DFT results

La4NiSn8 in Pmm2 by r²SCAN -> N(E_F) including spin-orbit coupling 0.38 per eV per atom
Hf5Sn3O in P63/mcm by r²SCAN -> N(E_F) including spin-orbit coupling 0.48 per eV per atom